Simulation summary

When the (110) surface of Sc5RuAl4 (P4/mmm) (4.7 Å film) is calculated with DFT (LDA), the vacuum work function is 3.14 eV.

When a (110) film of Cr₂W₆V₃ (roughly 8 angstroms thick, using the ordered phase's crystallographic axes, outermost chromium atoms replaced by iron) is calculated with DFT (PBEsol), the vacuum work function is 4.70 eV.